{"compound": "methylated amorphous SiO2 as a model for SiOCH, with 2.8 Si–CH3 nm⁻² and 1.4 OH nm⁻²", "system": "reaction [C2H3O2]* + CoCp(CO)2 → [C2H3O2]Co(C5H5)(CO)* + CO (CoCp(CO)2 = dicarbonyl(cyclopentadienyl)cobalt) at a full inhibitor layer of acetic acid (bound by AcOH + OH* → C2H3O2* + H2O; 0.7 per nm²), A = 1.45 nm² per cell", "method": "r2SCAN+rVV10", "remark": "one patch of a glass that a learned potential made; the slab may have a lower form", "Bader partial charge on the reacting O atom in the transition-state structure [e]": -1.22, "Bader partial charge on the reacting Co atom in the transition-state structure [e]": 0.83, "Bader partial charge on the reacting C atom in the transition-state structure [e]": 1.04}
{"compound": "non-crystalline HfO2 with 6.7 surface OH groups per square nanometer", "system": "reaction HfCl4 → HfCl3* + Cl* at a full inhibitor layer of FC6H4NH2 (bound by FC6H4NH2 + OH* → C6H5NF* + H2O; 3.3 per nm²), less one molecule per cell,, A = 1.19 nm² per cell", "method": "r2SCAN+rVV10", "remark": "one patch of a glass that a learned potential made", "Bader partial charge on the reacting O atom in the transition-state structure [e]": -1.38, "Bader partial charge on the reacting Cl atom in the transition-state structure [e]": -0.69}